Calculated properties

With r2SCAN meta-GGA, we obtain for the (111) surface of Pd3Ag (Pm-3m) (11.3 Å film) a work function of 5.05 eV.
Calculations on LaSc₂Al₃ (P4/mmm) with MACE-MPA-0 (machine-learned potential) yield a lowest optical phonon at the zone centre (negative if imaginary) of 93.46 cm⁻¹.